DFT results

compound & symmetry & system & method & result \\
\hline
Ga5NAs4 & Imm2 & - & optB86b-vdW & density of states within about 0.2 eV of the Fermi level 0.021 states/eV per atom \\
BaCuPF & P4/nmm & - & optPBE-vdW & density of states within about 0.2 eV of the Fermi level 0.375 states/eV per atom \\
tetragonal MoNi$_{4}$ & I4/m & - & r²SCAN & density of states within about 0.2 eV of the Fermi level 0.983 states/eV per atom \\
hexagonal Sc$_{3}$NiAl$_{5}$ & P$\bar{6}$2m & constrained to the La$_{3}$NiAl$_{5}$ lattice & r2SCAN-L & density of states within about 0.2 eV of the Fermi level 0.442 states/eV per atom \\
CsCl-type RhIn & Pm$\bar{3}$m & +1.6% biaxial strain parallel to (110), zero out-of-plane strain & LDA & density of states within about 0.2 eV of the Fermi level 0.621 states/eV per atom; mean Fermi velocity 3.975 10⁵ m/s; energy relative to the unstrained cell 9.841 meV/atom; mean in-plane stress, positive in tension 6.029 GPa \\
tetragonal HfZr$_{2}$Cu & P4/mmm & -0.8% biaxial strain parallel to (001) & optB88-vdW & density of states within about 0.2 eV of the Fermi level 0.759 states/eV per atom; mean Fermi velocity 2.929 10⁵ m/s; energy relative to the unstrained cell 0.917 meV/atom; mean in-plane stress, positive in tension -1.040 GPa \\
hexagonal AlMoSiN & P6$_{3}$mc & - & GGA-PBEsol & density of states within about 0.2 eV of the Fermi level 0.478 states/eV per atom; shear modulus (Hill average) 82.42 GPa; Young's modulus (Hill average) 216.3 GPa; elastic constant C11 324.0 GPa; elastic constant C12 129.7 GPa; elastic constant C13 111.4 GPa \\
orthorhombic Pt$_{3}$Rh & Cmmm & - & GGA-PBEsol & density of states within about 0.2 eV of the Fermi level 1.814 states/eV per atom; mean Fermi velocity 3.417 10⁵ m/s; Drude plasma energy (mean over directions) 7.953 eV; resistivity times mean free path, ρλ (mean over directions) 3.635 10⁻¹⁶ Ω m² \\
orthorhombic LaScPt$_{2}$ & Amm2 & constrained to the LaYPt$_{2}$ lattice & r²SCAN & density of states within about 0.2 eV of the Fermi level 0.724 states/eV per atom; mean Fermi velocity 3.873 10⁵ m/s \\
Ba2PdCuP2 & P-6m2 & - & GGA-PBEsol & density of states within about 0.2 eV of the Fermi level 0.297 states/eV per atom; shear modulus (Hill average) 36.53 GPa; Young's modulus (Hill average) 93.56 GPa; elastic constant C11 131.3 GPa; elastic constant C12 60.24 GPa; elastic constant C13 38.36 GPa \\
hexagonal Mo$_{4}$GeC$_{2}$Sb & P$\bar{6}$m2 & constrained to the Nb$_{4}$GeC$_{2}$Sb lattice & GGA-PBEsol & density of states within about 0.2 eV of the Fermi level 0.622 states/eV per atom \\
orthorhombic Nb$_{4}$Mo$_{3}$Pt & Pmmm & +4.5% biaxial strain parallel to (001) & GAM & density of states within about 0.2 eV of the Fermi level 0.761 states/eV per atom; energy relative to the unstrained cell 66.47 meV/atom; mean in-plane stress, positive in tension 13.56 GPa \\
orthorhombic Zr$_{4}$AgCu & Cmmm & - & r²SCAN & density of states within about 0.2 eV of the Fermi level 0.598 states/eV per atom; Drude plasma energy (mean over directions) 3.718 eV; resistivity times mean free path, ρλ (mean over directions) 17.07 10⁻¹⁶ Ω m² \\
orthorhombic Si$_{3}$C & Imm2 & - & LDA & density of states within about 0.2 eV of the Fermi level 0.150 states/eV per atom \\
monoclinic TiAl$_{5}$ & Cm & - & GAM & density of states within about 0.2 eV of the Fermi level 0.547 states/eV per atom \\
ZrZnGa & F-43m & - & rMS-RPBEl & density of states within about 0.2 eV of the Fermi level 0.524 states/eV per atom; mean Fermi velocity 4.974 10⁵ m/s \\